First-principles data

Compound & Symmetry & System & Theory & Result \\
\hline
ordered WGe$_{0.5}$Si$_{1.5}$ & P2/m & neutral Ge-on-Si antisite (next to 1 Ge, 4 Si and 5 W), 24-atom cell & WC & electronic density of states near the Fermi level (within about 0.4 eV) 0.163 states/eV per atom \\
ordered Cd$_{0.5}$Zn$_{0.5}$S$_{0.5}$Se$_{0.5}$ & R3m & (11-20) surface, 4.0 Å film & PBEsol & ionization energy 5.94 eV \\
ordered Cd$_{0.5}$Hg$_{0.5}$Se & P3m1 & neutral Cd-on-Hg antisite, 36-atom cell, from the pure elements & PBE & formation enthalpy -0.84 eV \\
ordered SnS$_{0.5}$Se$_{0.5}$ & Pmc2$_{1}$ & - & rev-vdW-DF2 & mean atomic volume 26.1 Å³/atom \\
diamond-cubic Ge & - & (110) surface, 10.1 Å film, hydrogen-capped & LDA & ionization energy 4.44 eV \\
SiS$_{2}$ & P2$_{1}$/c & ultrathin sheet, 1 layer & PBE+D3 & calculated lowest direct band-gap energy E$_{dir}$ 3.459 eV \\
Rb2SnBr3Cl3 & Fmm2 & - & PBE & ΔE$_{f}$ -1.42 eV per atom \\
Janus SnSSe & P3m1 & As substituting for S, 1 in 9 & r2SCAN+D3(BJ) & unit cell dimension a 3.777 Å; unit-cell parameter c 5.875 Å; average distance from the impurity site to the 3 nearest atoms 2.694 Å; volume change per atom -1.772 % \\